According to ωB97M-V//ωB97X-D3(BJ), the gas-phase dissociative ionization e⁻ + SiEt2 → SiEt + C2H5⁺ + 2 e⁻ (remark: not checked against measurements) has a minimum energy thermochemically required for the reaction at 0 K of 11.03 eV.
According to r²SCAN-D4//ωB97X-D3(BJ), the polar dissociation of an isolated SO₂Cl₂ molecule to SOCl₂⁺ and O⁻ by electron impact (remark: not checked against measurements) has a minimum energy thermochemically required for the reaction at 0 K of 13.14 eV.
According to ωB97M-V//ωB97X-D3(BJ), the gas-phase dissociative ionization e⁻ + Ta(NtBu)Br2 → Ta(NtBu)Br⁺ + Br + 2 e⁻ (remark: not checked against measurements) has a minimum energy thermochemically required for the reaction at 0 K of 11.48 eV.
At the B2GP-PLYP-D3(BJ)//ωB97X-D3(BJ) level, the gas-phase ion-pair formation e⁻ + HNO3 → NO2⁺ + OH⁻ + e⁻ (parent molecule: nitric acid) (remark: not checked against measurements) shows a minimum energy thermochemically required for the reaction at 0 K of 9.69 eV.
At the r²SCAN-D4//ωB97X-D3(BJ) level, the appearance of F⁺ from gaseous PFCl₂ under electron impact (co-products: PCl₂ + 2 e⁻) (remark: not checked against measurements) shows a minimum energy thermochemically required for the reaction at 0 K of 22.43 eV.
According to CCSD(T)//ωB97X-D3(BJ), the reaction HfClBr₃(g) + e⁻ → HfBr₃⁻(g) + Cl(g) (remark: not checked against measurements) has a minimum energy thermochemically required for the reaction at 0 K of 3.69 eV.
According to r²SCAN-D4//ωB97X-D3(BJ), the gas-phase DI channel e⁻ + HONO → 2e⁻ + N(OH)⁺ + O (parent molecule: nitrous acid) has a minimum energy thermochemically required for the reaction at 0 K of 15.35 eV.
According to CCSD(T)//ωB97X-D3(BJ), the gas-phase ion-pair formation e⁻ + SiHMeCl → SiHMe⁺ + Cl⁻ + e⁻ (remark: not checked against measurements) has a minimum energy thermochemically required for the reaction at 0 K of 8.55 eV.
According to B2GP-PLYP-D3(BJ)//ωB97X-D3(BJ), the gas-phase dissociative electron attachment e⁻ + MoMeF4 → MoMeF3 + F⁻ (remark: not checked against measurements) has a minimum energy thermochemically required for the reaction at 0 K of 0.74 eV.
According to r²SCAN-D4//ωB97X-D3(BJ), the polar dissociation of an isolated SiCl₂BrI molecule to SiClBrI⁺ and Cl⁻ by electron impact (remark: not checked against measurements) has a minimum energy thermochemically required for the reaction at 0 K of 8.40 eV.
According to CCSD(T)//ωB97X-D3(BJ), the RhH(CO)⁻ + CO channel of dissociative attachment to RhH(CO)₂ in the gas phase (remark: not checked against measurements) has a minimum energy thermochemically required for the reaction at 0 K of 0.29 eV.
According to PBE0-D3(BJ)//ωB97X-D3(BJ), the gas-phase electron-impact dissociative ionization e + GeF(NH₂)₂ → GeF(NH₂)⁺ + NH₂ + 2e (remark: not checked against measurements) has a minimum energy thermochemically required for the reaction at 0 K of 10.98 eV.
At the r²SCAN-D4//ωB97X-D3(BJ) level, dissociative electron capture by gaseous PbOF₂ to give PbOF + F⁻ (remark: not checked against measurements) shows a minimum energy thermochemically required for the reaction at 0 K of -0.98 eV.
At the ωB97M-V//ωB97X-D3(BJ) level, the gas-phase dissociative electron attachment e⁻ + ZnEt2(AsH3) → ZnEt(AsH3)⁻ (as loosely held pieces) + C2H5 (remark: not checked against measurements) shows a minimum energy thermochemically required for the reaction at 0 K of 1.98 eV.
At the B2GP-PLYP-D3(BJ)//ωB97X-D3(BJ) level, the gas-phase DI channel e⁻ + H₂O → 2e⁻ + OH⁺ + H (remark: not checked against measurements) shows a minimum energy thermochemically required for the reaction at 0 K of 17.85 eV.
According to PBE0-D3(BJ)//ωB97X-D3(BJ), the gas-phase dissociative electron attachment e⁻ + ZrHCl → ZrH + Cl⁻ (remark: not checked against measurements; a ground state's spin is unsure) has a minimum energy thermochemically required for the reaction at 0 K of 1.63 eV.